Calculated properties

BaCu2O4 (I4_1/a), holes; HSE06 with spin–orbit coupling; Seebeck coefficient at 600 K (doping 1e+18 per cm³) 819 μV/K; Seebeck coefficient at 600 K (doping 1e+19 per cm³) 620 μV/K; Seebeck coefficient at 600 K (doping 1e+20 per cm³) 422 μV/K; Seebeck coefficient at 600 K (doping 1e+21 per cm³) 225 μV/K
CaPtGe2 (Immm), electrons; HSE06 with spin–orbit coupling; Seebeck coefficient at 600 K (doping 1e+18 per cm³) -7 μV/K; Seebeck coefficient at 600 K (doping 1e+19 per cm³) -7 μV/K; Seebeck coefficient at 600 K (doping 1e+20 per cm³) -7 μV/K; Seebeck coefficient at 600 K (doping 1e+21 per cm³) -3 μV/K
hexagonal GeSb4Te7, electrons; HSE06 with spin–orbit coupling; Seebeck coefficient at 600 K (doping 1e+18 per cm³) -22 μV/K
Sm3TlC (Pm-3m), electrons; HSE06; Seebeck coefficient at 600 K (doping 1e+18 per cm³) 16 μV/K; Seebeck coefficient at 600 K (doping 1e+19 per cm³) 12 μV/K; Seebeck coefficient at 600 K (doping 1e+20 per cm³) -30 μV/K; Seebeck coefficient at 600 K (doping 1e+21 per cm³) -77 μV/K
GaC4N2H4Cl3 (C2/c), holes; HSE06 with spin–orbit coupling; Seebeck coefficient at 600 K (doping 1e+18 per cm³) 804 μV/K; Seebeck coefficient at 600 K (doping 1e+19 per cm³) 606 μV/K; Seebeck coefficient at 600 K (doping 1e+20 per cm³) 407 μV/K; Seebeck coefficient at 600 K (doping 1e+21 per cm³) 209 μV/K
Ni2Sc2O7 (Fd-3m), holes; HSE06 with spin–orbit coupling; Seebeck coefficient at 600 K (doping 1e+18 per cm³) 787 μV/K; Seebeck coefficient at 600 K (doping 1e+19 per cm³) 589 μV/K; Seebeck coefficient at 600 K (doping 1e+20 per cm³) 391 μV/K; Seebeck coefficient at 600 K (doping 1e+21 per cm³) 200 μV/K
La5Pb3P (P6_3/mcm), holes; r²SCAN with spin–orbit coupling (remark: The undoped crystal's own electrons and holes change the coefficient by 10 μV/K or more up to 10²⁰ per cm³ at 300 K, up to 10²¹ at 600 K and up to 10²¹ at 900 K, and the second set's often at heavier doping and lower temperature too. Those values, of which some even have their sign reversed, hang on the gap, and on giving electrons and holes the same relaxation time. r2SCAN can close a real gap); Seebeck coefficient at 600 K (doping 1e+20 per cm³) -10 μV/K
CaBi2Te4 (R-3m), holes; r²SCAN with spin–orbit coupling (remark: The undoped crystal's own electrons and holes change the coefficient by 10 μV/K or more up to 10¹⁸ per cm³ at 300 K, up to 10¹⁹ at 600 K and up to 10²⁰ at 900 K, and the second set's often at heavier doping and lower temperature too. Those values, of which some even have their sign reversed, hang on the gap, and on giving electrons and holes the same relaxation time. r2SCAN usually makes a gap too narrow. HSE06 gives these bands a gap of 0.16 eV); Seebeck coefficient at 600 K (doping 1e+21 per cm³) 52 μV/K
HP-KB3O5, electrons; r²SCAN with spin–orbit coupling; Seebeck coefficient at 600 K (doping 1e+21 per cm³) -39 μV/K
KCrO3Cl (P2_1/c), holes; HSE06 with spin–orbit coupling (remark: The holes are so heavy that they may hop rather than move in bands, which the calculation assumes); Seebeck coefficient at 600 K (doping 1e+18 per cm³) 856 μV/K; Seebeck coefficient at 600 K (doping 1e+19 per cm³) 657 μV/K; Seebeck coefficient at 600 K (doping 1e+20 per cm³) 459 μV/K; Seebeck coefficient at 600 K (doping 1e+21 per cm³) 258 μV/K
BiSbTe3 (P2/m), holes; HSE06 with spin–orbit coupling; Seebeck coefficient at 600 K (doping 1e+21 per cm³) 61 μV/K
rhombohedral Sb2Te3 (R-3m), electrons; HSE06 with spin–orbit coupling; Seebeck coefficient at 600 K (doping 1e+18 per cm³) -21 μV/K
BiF5 (I4/m), holes; HSE06 with spin–orbit coupling (remark: The holes are so heavy that they may hop rather than move in bands, which the calculation assumes); Seebeck coefficient at 600 K (doping 1e+18 per cm³) 890 μV/K; Seebeck coefficient at 600 K (doping 1e+19 per cm³) 691 μV/K; Seebeck coefficient at 600 K (doping 1e+20 per cm³) 493 μV/K; Seebeck coefficient at 600 K (doping 1e+21 per cm³) 293 μV/K
vacancy-ordered double perovskite Rb2PdBr6 (Fm-3m), holes; HSE06 with spin–orbit coupling; Seebeck coefficient at 600 K (doping 1e+18 per cm³) 744 μV/K; Seebeck coefficient at 600 K (doping 1e+19 per cm³) 546 μV/K; Seebeck coefficient at 600 K (doping 1e+20 per cm³) 350 μV/K; Seebeck coefficient at 600 K (doping 1e+21 per cm³) 171 μV/K
α-Y2Si2O7, electrons; r²SCAN with spin–orbit coupling; Seebeck coefficient at 600 K (doping 1e+21 per cm³) -49 μV/K
Bi4GeTe7 (P-3m1), electrons; r²SCAN with spin–orbit coupling (remark: The undoped crystal's own electrons and holes change the coefficient by 10 μV/K or more up to 10¹⁹ per cm³ at 300 K, up to 10¹⁹ at 600 K and up to 10²⁰ at 900 K, and the second set's often at heavier doping and lower temperature too. Those values, of which some even have their sign reversed, hang on the gap, and on giving electrons and holes the same relaxation time. r2SCAN can close a real gap. HSE06 gives these bands a gap of 0.01 eV); Seebeck coefficient at 600 K (doping 1e+18 per cm³) 20 μV/K